DFT results

- intermetallic Ca2Pd3, slab cut parallel to the (110) plane, about 9 Å thick, with Sr for the outermost Ca: optPBE-vdW DOS near EF (about ±0.2 eV) 0.434 states/eV per atom
- Ca2YGa6 [P6/mmm], (10-10) surface, 6.3 Å film: HSE12s (remark: doubtful) DOS near EF (about ±0.2 eV) 0.539 states/eV per atom
- HfZr2Ti2N5 [I4mm], (110) surface, 6.6 Å film: HSE06 DOS near EF (about ±0.2 eV) 0.325 states/eV per atom
- scandium indium oxide (Sc6In2O) [Fm-3m], (111) surface, 15.4 Å film: r2SCAN+D3(BJ) DOS near EF (about ±0.2 eV) 1.200 states/eV per atom
- Hf2In5, (100) film, about 10 Å thick, with Zn for the outermost In: HSE12 DOS near EF (about ±0.2 eV) 0.607 states/eV per atom
- intermetallic Ta4Mo3 [R-3m], (0001) surface, 6.5 Å film: HSE06 (remark: doubtful) DOS near EF (about ±0.2 eV) 0.948 states/eV per atom
- tantalum rhodium silicide (TaRhSi) [Pnma], (001) surface, 10.9 Å film: r2SCAN DOS near EF (about ±0.2 eV) 0.571 states/eV per atom
- Sc2SiTe [R-3m]: LDA DOS near EF (about ±0.2 eV) 0.205 states/eV per atom, ⟨vF⟩ 5.514 10⁵ m/s
- intermetallic Sr2Ag, slab cut parallel to the (101) plane, about 10 Å thick, with In for the outermost Sr: SOGGA (remark: doubtful) DOS near EF (about ±0.2 eV) 0.794 states/eV per atom
- strontium magnesium indium germanide (SrMg2InGe) [I4mm]: MVS DOS near EF (about ±0.2 eV) 0.200 states/eV per atom
- NbW2Mo, (010) film, about 9 Å thick (on the ordered crystal's own axes): rev-vdW-DF2 DOS near EF (about ±0.2 eV) 0.696 states/eV per atom
- intermetallic Pt2Ag3 [I4/mmm], (101) surface, 5.5 Å film: PBEsol (remark: doubtful) DOS near EF (about ±0.2 eV) 0.728 states/eV per atom
- magnesium rhodium silicide (MgRh2Si) [Cmcm], (001) surface, 17.5 Å film: HSE06 DOS near EF (about ±0.2 eV) 0.331 states/eV per atom
- intermetallic Ti3TaNb [C2/m], (110) surface, 9.6 Å film: HSE06 DOS near EF (about ±0.2 eV) 0.957 states/eV per atom
- Rh3Sn [P63/mmc], (10-10) surface, 9.6 Å film: LDA DOS near EF (about ±0.2 eV) 0.969 states/eV per atom
- intermetallic CoNiCuAl2 [P3m1], (11-20) surface, 3.9 Å film: PBEsol DOS near EF (about ±0.2 eV) 0.740 states/eV per atom
- intermetallic TiTaW [P3m1], (11-20) surface, 9.0 Å film: r2SCAN+D3(BJ) DOS near EF (about ±0.2 eV) 1.047 states/eV per atom
- zirconium nickel phosphide (Zr2NiP2) [P6_3/mmc], (11-20) surface, 7.5 Å film: N12 DOS near EF (about ±0.2 eV) 0.624 states/eV per atom
- intermetallic Zr2TiAl3 [P6_3/mmc], (10-10) surface, 9.3 Å film: r2SCAN+SOC DOS near EF (about ±0.2 eV) 0.965 states/eV per atom
- intermetallic CoAg [P-3m1], (10-10) surface, 7.0 Å film: r2SCAN+rVV10 DOS near EF (about ±0.2 eV) 0.609 states/eV per atom, spin polarization near the Fermi level -56.13 %, maximum spin magnetic moment on a single atom 2.129 μB
- intermetallic RuCoNiAl, slab cut parallel to the (100) plane, about 7 Å thick, with Pt for the outermost Al: r2SCAN DOS near EF (about ±0.2 eV) 0.809 states/eV per atom, spin polarization near the Fermi level -30.50 %, maximum spin magnetic moment on a single atom 2.016 μB
- intermetallic Pd2Ni, slab cut parallel to the (001) plane, about 12 Å thick ({110} on the underlying cubic axes): HSE06 DOS near EF (about ±0.2 eV) 0.332 states/eV per atom, spin polarization near the Fermi level -39.45 %, maximum spin magnetic moment on a single atom 1.502 μB
- calcium iridium boride (CaIr2B2) [Fddd], (010) surface, 9.2 Å film: PBEsol DOS near EF (about ±0.2 eV) 0.404 states/eV per atom
- Sc5Pd4Au [P4/mmm], (101) surface, 12.8 Å film: LDA DOS near EF (about ±0.2 eV) 0.758 states/eV per atom
- intermetallic Ba2AuCu [R3m]: OFR2 DOS near EF (about ±0.2 eV) 0.679 states/eV per atom, ⟨vF⟩ 3.436 10⁵ m/s
- TaAs2 [I4/mmm], (001) surface, 8.5 Å film: PBEsol DOS near EF (about ±0.2 eV) 0.512 states/eV per atom
- Mo4InGeC2 [P-6m2], (11-20) surface, 7.8 Å film: PBEsol DOS near EF (about ±0.2 eV) 0.654 states/eV per atom
- intermetallic YPdGa2 [Cmcm]: r2SCAN+D3(BJ) DOS near EF (about ±0.2 eV) 0.381 states/eV per atom
- Sc3IrRh2Sn3 [P-62m], (10-10) surface, 19.2 Å film: r2SCAN DOS near EF (about ±0.2 eV) 0.660 states/eV per atom
- Hf2ZnN [R-3m], (11-20) surface, 9.6 Å film: r2SCAN DOS near EF (about ±0.2 eV) 0.453 states/eV per atom
- NbCoTe2 [Cmce], sheet, 1 layer: r2SCAN DOS near EF (about ±0.2 eV) 0.684 states/eV per atom
- BaAg2In2 [P4/nmm]: PBEsol DOS near EF (about ±0.2 eV) 0.659 states/eV per atom